Computed values

2H-molybdenum(IV) selenide, I substitutional on Se by HSE => distance from the I atom to its nearest neighbour, Mo (charge 0) 2.71 Å, displacement of the I atom from the lattice site (charge 0) 0.26 Å, distance from the I atom to its nearest neighbour, Mo (charge -1) 2.82 Å, displacement of the I atom from the lattice site (charge -1) 0.31 Å